Calculated properties

amorphous In-Zn oxide (In:Zn = 5:1), O atom (bonded to 4 In at 2.13 to 2.37 Å), defect-free, quenched sample 7 / r²SCAN (remark: such values missed their lab check; a learned potential made the glass) / C_Q (e²qQ/h) of ¹⁷O 1.96 MHz / quadrupole asymmetry parameter η 0.14
hydroxylated α-cristobalite SiO$_{2}$(101) with 4.9 single silanols per nm², reaction O-ZnCl* + H → O-Zn* + HCl (ligand's removal by a hydrogen atom; following O-H* + ZnCl2 → O-ZnCl* + HCl; the grafted Zn is bonded to one O and one OH of the surface), 1.63 nm² supercell / transition-state theory on rev-vdW-DF2//r2SCAN+rVV10 (remark: not checked against measurements) / log10 of the gas-surface reaction rate in s⁻¹ per free site at a reactant gas pressure of 1 Torr and 100 °C 3.3 / log10 of the gas-surface reaction rate in s⁻¹ per free site at a reactant gas pressure of 1 Torr and 200 °C 3.8 / log10 of the gas-surface reaction rate in s⁻¹ per free site at a reactant gas pressure of 1 Torr and 300 °C 4.1 / log10 of the gas-surface reaction rate in s⁻¹ per free site at a reactant gas pressure of 1 Torr and 400 °C 4.3
a-InGaZnO$_{4}$ terminated by OH at an areal density of 6.9 nm⁻², band of the O-H stretch of OH bonded to Ga (one mode per cell) at the reacting site before the step O-GaMe2* + H2O → O-GaMe(OH)* + CH4 (earlier: GaMe3 binds at O-H and loses Me as CH4), 1.2 nm² surface cell / r2SCAN+rVV10 (remark: such values missed their lab check in r2SCAN+rVV10; one small patch, and a learned potential made the glass) / band position (harmonic approximation) 3814 cm⁻¹ / Morse-corrected vibrational frequency 3628 cm⁻¹ / harmonic frequency with H replaced by D 2776 cm⁻¹
diffusion of the pair of substitutional Cu and a vacancy on Si sites along the (211) twin boundary in C11b MoSi2 / RPBE (remark: not checked against measurements) / segregation energy referenced to the identical defect in bulk MoSi$_{2}$ (negative values favor segregation) -1.62 eV
interstitial chlorine just below the tantalum (110) surface, 1.6 chlorine atoms per nm², in the most stable of the sites lying up to 2.15 Å under the surface / rev-vdW-DF2 (remark: a host atom moved far off its site) / height of Cl relative to the top atomic plane of the clean surface -0.40 Å / d$_{min}$(Cl–Ta) 2.31 Å / Bader charge on Cl -1.09 e
amorphous In-Ga-Zn oxide (In:Ga:Zn = 3:1:1), O atom (bonded to 3 In and 1 Zn; 2.65 Å from the defect) at an O vacancy holding one H (charge +1; as H on metal; the missing O was bonded to 2 In, 1 Ga and 1 Zn; nearest metals Ga at 1.8 Å, Zn at 2.3 Å, In at 2.6 Å, In at 2.9 Å and In at 3.1 Å) / r²SCAN (remark: such values missed their lab check; a learned potential made the glass) / C_Q (e²qQ/h) of ¹⁷O 3.26 MHz / quadrupole asymmetry parameter η 0.27
bare Ru(0001), band of the Ru-C stretch of CH bonded to two C and Ru (mixed with the skeletal bend at CH bonded to two C and Ru; one mode per cell) at the reacting site before the step C5H5* + H* → CpH (earlier: CpH dissociates at a bond to H), 1.0 nm² cell / r2SCAN+rVV10 (remark: such values missed their lab check in r2SCAN+rVV10) / band position (harmonic approximation) 389 cm⁻¹ / harmonic frequency with H replaced by D 377 cm⁻¹
CH$_{3}$CH(CH$_{3}$)OH(ads) → CH$_{3}$C(CH$_{3}$)OH(ads) + H(ads) on acetylacetonate-covered Mo(110) (2.3 ligands/nm²), 1.75 nm² cell, acac: acetylacetonate / harmonic transition-state theory on r2SCAN+rVV10//rev-vdW-DF2 (remark: the same calculation in rev-vdW-DF2 missed its lab check on clean surfaces' barriers; the layer has a lower arrangement that the search missed; the barrier may be too high, as the path starts above the reactants' lowest state; may be too fast, as any rise to the separated fragments isn't counted) / log10(k$_{1}$/s⁻¹), forward step, T = 200 °C 2.7 / log10(k$_{1}$/s⁻¹), forward step, T = 300 °C 4.5 / log10(k$_{1}$/s⁻¹), forward step, T = 400 °C 5.8 / base-10 logarithm of the reaction probability per incident gas molecule at 300 °C, if not blocked by the layer -6.0
ZnO (zinc oxide), pair made of Si at the Zn position and Sn at the Zn position (Si$_{\mathrm{Zn}}$–Sn$_{\mathrm{Zn}}$), Cs geometry, charge q = +2 / r²SCAN / average Si–O bond length over 4 bonds to the defect Si 1.654 Å / net integrated spin magnetization 0 μB
amorphous Na2Si2O5, reaction Si-O + HF → Si-F + H-O of one molecule with one Si-O bond, at one 1.64 Å bond picked as typical, with the attacked Si bonded to 4 O, and the leaving O to 2 Si at an angle of 130° to the bond / transition-state theory on r2SCAN+rVV10 (remark: not checked against measurements; a learned potential made the glass; other bonds change too; the search is unsure in glasses with a metal; the highest of 2 saddles; no tunnelling or back reaction) / lg r at 400 °C (reaction frequency r per bond in s⁻¹, gas uptake equilibrated at 1 bar) -1.0 / lg r at 900 °C (reaction frequency r per bond in s⁻¹, gas uptake equilibrated at 1 bar) 2.2
InAlP2 (space group P-4m2), interstitial Fe / HSE06 (remark: a lower state may be missing; this method missed its lab check on levels) / emission linewidth at 300 K for electron capture by the +2 charge state 0.23 eV
monoclinic gallium oxide, pair made of Mg at the Ga position and Zn at the Ga position (Mg$_{\mathrm{Ga}}$–Zn$_{\mathrm{Ga}}$), charge 0, spin 1, on the Ga site with 4 O at a mean 1.84 Å and the Ga site with 6 O at a mean 2.00 Å, about C1 symmetry, nucleus: Mg with 6 O at 2.01 to 2.13 Å, part of the defect, 2.07 Å from the atom with the most spin / r2SCAN on HSE06 geometries (remark: the ground state is unsure) / C$_{Q}$(²⁵Mg) -3.92 MHz / net unpaired spin inside the atomic Voronoi polyhedron -0.004 electrons
Si-Si bond cleavage in Si(SiH$_{3}$)(OH)$_{2}$-SiH$_{3}$ (a cluster model of silicon) by HF$_{2}$⁻ in aqueous solution, no added explicit water, 1 mol L⁻¹ etchant, associative reaction path / PBE0-D3(BJ)/SMD//B3LYP-D4 (remark: this method missed its lab check; with so few waters the barrier may be far off) / Gibbs energy of activation at 25 °C taken as the largest increase from the reactants or any preceding minimum 44.1 kJ mol⁻¹ / log10 of the reaction rate per bond in 1/s from the Eyring equation at 25 °C with 1 M etchant 5.1
the gas-phase reaction MoCl5 + SiH3OH → Mo(OSiH3)Cl4 + HCl, second reactant: a molecular model of a lone silanol, in its smallest model; surface modeled: silica / ωB97M-V//ωB97X-D3(BJ) (remark: not checked against measurements) / ΔH‡ (298 K, doublet path, vs. separated reactants) 5.7 kJ mol⁻¹
gas-phase protolysis SiCl(CH3)3 + CH3C(O)OH → SiCl(CH3)2(OC(CH3)(O)) + CH4 / transition-state theory with Eckart tunneling on PBE0-D3(BJ)//ωB97X-D3(BJ) (remark: the same calculation in ωB97M-V missed its lab check on rates) / log10(k$_{∞}$/cm³ molecule⁻¹ s⁻¹) at 100 °C -34.6 / log10(k$_{∞}$/cm³ molecule⁻¹ s⁻¹) at 200 °C -30.7 / log10(k$_{∞}$/cm³ molecule⁻¹ s⁻¹) at 300 °C -28.0 / log10(k$_{∞}$/cm³ molecule⁻¹ s⁻¹) at 400 °C -26.1
ordered Hf$_{0.5}$Zr$_{0.5}$O$_{2}$ (space group No. 2), K at the Hf position (K$_{\mathrm{Hf}}$), ordered structure, atoms exchanged with the bulk elements / HSE06 (remark: a hybrid suits this metal reservoir poorly; not checked against measurements) / formation energy for E$_{F}$ in the middle of the band gap 9.48 eV / most stable charge state with the Fermi level at midgap -3 e / defect formation energy ΔH$_{D}$,q (q = +1, E$_{F}$ = E$_{V}$) 11.61 eV / defect formation energy ΔH$_{D}$,q (q = -1, E$_{F}$ = E$_{V}$) 14.26 eV / defect formation energy ΔH$_{D}$,q (q = -3, E$_{F}$ = E$_{V}$) 17.66 eV
N vacancy near the interface of Si$_{3}$N$_{4}$ deposited on the polar faces of GaN, GaN(0001)/a-Si$_{3}$N$_{4}$, Ga face, interface 1, distance 1.2 Å into a-Si$_{3}$N$_{4}$ / HSE06 (remark: one site in one model; a metastable level; this method missed its lab check) / trap energy E$_{T}$ − E$_{V}$ for the +3/+2 transition, with respect to the GaN valence band 1.16 eV
a-In-Zn-O (cation ratio In:Zn = 2:1), O atom (bonded to 1 In and 2 Zn; to 1 In and 3 Zn without the defect; 3.54 Å from the defect) at an O vacancy holding one H (charge +1; as H on metal; the missing O was bonded to 2 In and 1 Zn; nearest metals Zn at 1.8 Å, In at 2.1 Å, In at 2.6 Å, In at 3.7 Å and Zn at 3.8 Å) / LAK on r2SCAN geometries (remark: such values missed their lab check; a learned potential made the glass; includes a lasting rearrangement of the glass) / C_Q (e²qQ/h) of ¹⁷O 2.00 MHz
AlN (aluminum nitride) (space group No. 186), ordered Te-for-N substitution (1 per 8 N sites), wurtzite, charge-neutral Al$_{8}$N$_{7}$Te supercell, space group P3m1, uniaxial tension along [0001], other stress components relaxed / r²SCAN (remark: the structure may change to another form before the highest stress) / strain energy at 9.4% tensile strain 92.0 meV/atom / strain energy at 10% tensile strain 62.4 meV/atom / strain energy at 12.5% tensile strain 92.8 meV/atom / strain energy at 15% tensile strain 130.3 meV/atom / strain energy at 17.5% tensile strain 173.0 meV/atom / strain energy at 19% tensile strain 199.9 meV/atom
Rh (fcc) sigma-3 (111)[1-10] symmetric tilt grain boundary containing Zn, 0.75 nm² per solute atom / r²SCAN (remark: this method missed its lab check) / energy change on moving the solute from a substitutional site in bulk Rh to the most stable segregation site -0.10 eV
Ge(110), with one H on each top Ge atom, etch step (*Ge)(*GeH)2Ge(CH3) + HF(g) → (*Ge)(*GeH)GeF(CH3) + *GeH2 (HF breaking the Ge-Ge chain bond), 1.36 nm² cell / r2SCAN+rVV10 (remark: its k-points omit Γ, so the gap may be too wide) / E$_{HOMO}$ − E$_{vac}$ of the slab before reaction -4.87 eV / vacuum-aligned LUMO level of the starting slab -2.74 eV
bare α-Al2O3(0001), surface Al atom (bonded to 3 O, and to Cl of the adsorbate; 0.7 Å above the adsorbate-free surface's top heavy atom) beside intact adsorbed WOCl4, coverage 0.73 per nm² / HSE06 ΔSCF on r2SCAN+rVV10 geometries (remark: its lab check passed, but had no case like this; partly dissociated, with a bond stretched by over 18%; its calibration, in a metal, may not carry over; at best metastable, as a reacted form is lower; a bond of the surface opens) / Al 2p3/2 binding energy (referenced to the vacuum level of the adsorbate-free surface, calibrated to one measured line) 79.30 eV
a-Ga-Zn-O (cation ratio Ga:Zn = 5:1), O atom (bonded to 3 Ga; 3.55 Å from the defect) at interstitial H (charge -1; as H on metal; nearest metals Ga at 1.7 Å, Ga at 1.8 Å, Ga at 2.8 Å, Ga at 3.0 Å and Ga at 3.6 Å) / LAK on r2SCAN geometries (remark: such values missed their lab check; a learned potential made the glass; usually not the lowest form at this charge; includes a lasting rearrangement of the glass) / C_Q (e²qQ/h) of ¹⁷O 3.44 MHz
Si(100)-(2×1), with one H on each dimer atom, reaction Si-H* + SiH3Me → Si-SiH2Me* + H2 (ligand exchange on a hydrogen-ended surface), 1.18 nm² cell / transition-state theory on HSE06-D3(BJ)//r2SCAN+rVV10 with a ωB97M-V cluster correction (remark: not checked against measurements; a lower path may exist) / log10(k/s⁻¹) from the adsorbed state at 300 °C -12.0 / log10(k/s⁻¹) from the adsorbed state at 400 °C -8.5
CH$_{2}$C(CH$_{2}$)N* → CH$_{2}$C(CH)N* + H*, Al/Cu-terminated η2-CuAl(001), axes b < c < a / harmonic transition-state theory on RPBE//rev-vdW-DF2 / log10(k$_{1}$/s⁻¹), forward step, T = 200 °C -7.7 / log10(k$_{1}$/s⁻¹), forward step, T = 300 °C -4.1 / log10(k$_{1}$/s⁻¹), forward step, T = 400 °C -1.5
gaseous AlH(NEtMe), name: (ethylmethylamido)hydridoaluminium / binary-encounter-Bethe (BEB) theory on G0W0 levels//ωB97X-D3(BJ) (remark: not checked against measurements) / ⟨σ$_{ion}$ v⟩ for Maxwellian electrons at kT_e = 2 eV 8.2e-16 m³/s / ⟨σ$_{ion}$ v⟩ for Maxwellian electrons at kT_e = 3 eV 5e-15 m³/s / ⟨σ$_{ion}$ v⟩ for Maxwellian electrons at kT_e = 5 eV 2.6e-14 m³/s / ⟨σ$_{ion}$ v⟩ for Maxwellian electrons at kT_e = 10 eV 1.2e-13 m³/s
interstitial C near the Si(001)/Si$_{4}$O$_{5}$N$_{2}$ interface, 0.7 Å into the Si from interface 2, bonded to 1 H + 3 Si at charge +2, bonded to 3 Si at charge -2, Fermi level at the VBM of Si, against graphite / HISS (remark: one site in one model; not checked against measurements) / formation energy of the defect with charge q = 0 2.18 eV
Sc–O bond cleavage by HCl in the scandium silicate cluster model Sc(OH)$_{2}$(H$_{2}$O)-OSi(OH)$_{3}$ in aqueous solution, 3 extra explicit H2O, [preassociated etchant] = 1 M, via initial coordination of the entering group to the metal / r2SCAN-D4/SMD//B3LYP-D4 (remark: this method missed its lab check; includes the metal's uptake of water; the metal may hold too few waters; forms with a further bridge, which can be much lower, were left out) / Gibbs free energy of association of the separated reactants into the reactant complex at 25 °C -94.3 kJ mol⁻¹ / Gibbs energy of activation Δ‡G for TS1 measured from the isolated reactants (formation of the Sc-Cl bond, 25 °C) -67.4 kJ mol⁻¹ / relative Gibbs energy of intermediate 1 (bond intact, new group other than H2O on the metal center, 25 °C, separated reactants = 0) -86.2 kJ mol⁻¹ / free energy of the second transition state (2 hydrogen transfers) with respect to the isolated reactants at 25 °C -61.4 kJ mol⁻¹ / G(INT2) − G(separated reactants) at 25 °C (bond intact, new non-aqua ligand on the metal) -64.5 kJ mol⁻¹ / Gibbs free energy change from the isolated reactants to transition state 3 (scandium–oxygen bond scission) at 25 °C -43.4 kJ mol⁻¹
gas-phase silylation NbH3Cp2 + Si2H6 → NbH2(SiH3)Cp2 + SiH4 / ωB97M-V//ωB97X-D3(BJ) (remark: not checked against measurements) / ΔH$_{rxn}$ at 298 K -49.6 kJ mol⁻¹ / Δ$_{r}$G(100 °C, 1 bar) -39.3 kJ mol⁻¹ / Δ$_{r}$G(200 °C, 1 bar) -36.5 kJ mol⁻¹ / Δ$_{r}$G(300 °C, 1 bar) -33.5 kJ mol⁻¹ / Δ$_{r}$G(400 °C, 1 bar) -30.6 kJ mol⁻¹
reaction 2 Ni(iPr-amd)2(g) + 5 Al(CH3)3(g) → Ni2Al3(s) + 2 Al(iPr-amd)(CH3)2(g) + 2 CH3CHCH2(g) + 2 CH3CCH(g) + 2 CH3CN(g) + 2 CH2NH(g) + 4 C2H2(g) + 23/2 H2(g) + CH4(g), iPr-amd: N,N'-diisopropylacetamidinate / ωB97M(2) with measured sublimation enthalpies and rev-vdW-DF2's formation energy of the solid (remark: the same calculation in ωB97M-V missed its lab check) / ΔH(298 K) of reaction 13.26 eV
a single Mo adatom on monolayer h-BN under 3% of biaxial tension / transition-state theory on rev-vdW-DF2 (remark: the same calculation in r2SCAN+rVV10 missed its lab check on barriers; a barrier under about 0.01 eV isn't resolved; the prefactor is assumed, and may be tenfold off; only a scale, as the barrier is under 3 kT) / hop frequency per pathway in the easiest direction at 25 °C 5.1e+12 s⁻¹ / hop frequency per pathway in the easiest direction at 100 °C 6.7e+12 s⁻¹ / hop frequency per pathway in the easiest direction at 250 °C 9.8e+12 s⁻¹ / hop frequency per pathway in the easiest direction at 400 °C 1.3e+13 s⁻¹
TiSi (space group Pnma), Pd migration by the vacancy mechanism, on Ti's site, paired with a vacancy of Ti, axes b < c < a / RPBE on r2SCAN geometries (remark: not checked against measurements; activation energies built on it missed their lab check) / activation energy for migration in the [010] direction 3.04 eV / upper bound on the 3D migration barrier 3.44 eV / maximum saddle-point energy of the dopant-moving jumps, with the lowest dopant–vacancy pair as zero 1.22 eV